We ran DFT (r2SCAN) on the (11-2) surface of Dy4Mg7Ge6 (space group C2/m) and found that its surface energy is 1.0 J/m^2.
We ran DFT (r2SCAN) on CaSiF6 (space group P42/mcm) and found that its total magnetic moment per atom is 0.0 μ_B/atom.